Simulation summary

1. SrInSnH (P3m1): r2SCAN meta-GGA effective mass of electrons 0.20 m0
2. Nd2CdHg (P4/mmm), (1,1) superlattice: LDA+U (remark: doubtful: the run may have ended in a false, metastable or unconverged electronic or spin state) D(E) averaged from about 0.4 eV below to about 0.4 eV above E_F 0.795 states/eV per atom, electron spin polarization in an energy window around E_F 17.15 %, largest single-site spin moment (m_max) 3.857 μB
3. RhCo4 (I4/m): r2SCAN meta-GGA net magnetic moment μ 1.67 μB per atom
4. Sc2AuCd (P4/mmm): r2SCAN meta-GGA mean atomic volume 20.5 Å³ per atom
5. MnCo2Al4 (P4/mmm): DFT-LDA (remark: not the ground state; doubtful: it includes the strain energy of another functional's geometry) formation enthalpy -0.44 eV/atom
6. Rb2ZrI3Br3 (R3m), 1 + 1 superlattice: HSE06 hybrid DFT hole effective mass (harmonic mean over directions) 0.814 m0
7. Y4CdPdAg2 (P4/mmm), 1 + 1 superlattice: TM D(E) averaged from about 0.4 eV below to about 0.4 eV above E_F 0.766 states/eV per atom
8. ZrTaV2GeSi (Pm), (2,2) superlattice: GGA-PBEsol formation enthalpy -0.65 eV/atom